{"formula": "InGaZnO₄ in a low-density amorphous state at 5.53 g/cm³", "case": "O atom (bonded to 2 In, 1 Ga and 1 Zn; to 1 Ga and 2 Zn without the defect; 2.58 Å from the defect) at interstitial H (charge -1; as H on metal; nearest metals Ga at 1.7 Å, Zn at 1.8 Å, Zn at 2.1 Å, Zn at 3.3 Å and Ga at 3.7 Å)", "xc": "LAK on r2SCAN geometries", "remark": "such values missed their lab check; a learned potential made the glass; usually not the lowest form at this charge; includes a lasting rearrangement of the glass", "oxygen-17 quadrupolar coupling C_Q [MHz]": 3.96}